Compound; Symmetry; Theory; Remark; Energy of formation [eV/atom]; experiment
Al2InSi3C3N3; P31m; r²SCAN+D3(BJ); doubtful: it includes the strain energy of another functional's geometry; -0.7; -
Ba2GaSe; Cmcm; GGA-PBEsol; -; -1.2; -
Hf3Pt2NiAl3; P-62m; MACE-MPA-0 (machine-learned potential); -; -0.9; -
Mg5ZnSc3As6; R3; r²SCAN; -; -0.9; -
SmAuBi2; P4/nmm; PET-OMat-S (machine-learned potential); -; -0.5; -
Cu3SbS4; P-43m; GGA-PBEsol; -; -0.3; Cu3SbS4 (I-42m): formation enthalpy -200 kJ/mol, or -0.259 eV/atom (298 K, EMF)
CoAlGe; P4/nmm; GGA-PBEsol; -; -0.4; -
K2Rh2SeS3; Cm; RPA@r²SCAN; -; -0.9; -